Calculated properties

Task: estimate the r²SCAN result for orthorhombic TcNi₂B₂ (space group Imm2).
Answer: calculated E_gap 0.00 eV

Task: estimate the HSE06 result for RbKBa5MgFe4W2O19 (space group P63mc).
Answer: calculated E_gap 3.73 eV

Q: What does HSE06 give for tetragonal Cu₂MgGeTe₄ (space group I-42m)?
A: The calculated E_gap is 0.88 eV.

Task: estimate the r2SCAN+U result for NiCoScF7 (space group C2/m).
Answer: calculated E_gap 3.61 eV

Q: What does r2SCAN+rVV10 give for orthorhombic tungsten triselenide (WSe₃) (space group P2₁2₁2₁)?
A: The calculated E_gap is 1.40 eV.

Q: What does r²SCAN give for NaCoH4 (space group Imma)?
A: The calculated E_gap is 0.00 eV.

Task: estimate the HSE06 result for tetragonal Li₃Cd₈VS₁₂ (space group P-4).
Answer: calculated E_gap 1.39 eV

Q: What does r2SCAN+U give for monoclinic Ni₃VO₅ (space group C2/m)?
A: The calculated E_gap is 1.44 eV.

Task: estimate the HSE06 result for triclinic Zr₇CN₈ (space group P-1).
Answer: calculated E_gap 0.91 eV

Q: What does HSE06 give for orthorhombic K₆MgSi₈ (space group P2₁2₁2₁)?
A: The calculated E_gap is 2.34 eV.

Task: estimate the r²SCAN result for rhombohedral YRu₃Te₃O₁₈ (space group R32).
Answer: calculated E_gap 1.03 eV

Task: estimate the HSE06 result for rhombohedral Ni₂Bi₃ (space group R-3c).
Answer: calculated E_gap 0.00 eV

Task: estimate the r²SCAN result for rhombohedral In₄Si (space group R-3m).
Answer: calculated E_gap 0.00 eV

Task: estimate the r²SCAN result for orthorhombic NbPSe (space group Immm).
Answer: calculated E_gap 0.00 eV

Task: estimate the r²SCAN result for CaTh2Sc (space group R-3m).
Answer: calculated E_gap 0.00 eV

Q: What does r²SCAN give for Ca3LaGaSb4 (space group C2/m)?
A: The calculated E_gap is 0.00 eV.

Q: What does r²SCAN give for Rb3Fe2GaO6 (space group P2221)?
A: The calculated E_gap is 2.61 eV.

Task: estimate the HSE06 result for monoclinic SrLaCrTcO₆ (space group P2₁).
Answer: calculated E_gap 2.74 eV

Q: What does r2SCAN+rVV10 give for AgPtSe2 (space group Fd-3m)?
A: The calculated E_gap is 0.00 eV.

Q: What does GW (G0W0@HSE06) give for monoclinic KTlBiF₆ (space group P2₁/c) (start: HSE06)?
A: The calculated E_gap is 5.02 eV.

Q: What does r2SCANh give for tetragonal CuAl₂PN₄ (space group I-42m)?
A: The calculated E_gap is 2.81 eV.

Task: estimate the r2SCAN+U result for rhombohedral PdTiO₃ (space group R-3).
Answer: calculated E_gap 1.18 eV

Task: estimate the GW (G0W0@r2SCAN) result for MgCN2 (space group R-3m).
Answer: calculated E_gap 6.75 eV

Q: What does HSE06 give for 2H-cesium nickel trifluoride?
A: The calculated E_gap is 6.18 eV.